At the r2SCAN level, rhombohedral Ca2NF (R-3m, rhombohedral) shows a density of 3.07 g/cm³, an energy above competing phases of -70 meV/atom and a cohesive energy of 4.72 eV/atom.
At the r²SCAN+rVV10 level, monoclinic La2FeRhTe6 (P2_1/c, monoclinic) shows a density of 7.36 g/cm³, an energy above competing phases of 85 meV/atom, a cohesive energy of 4.47 eV/atom and a states at Fermi level of 0.36 per eV per atom.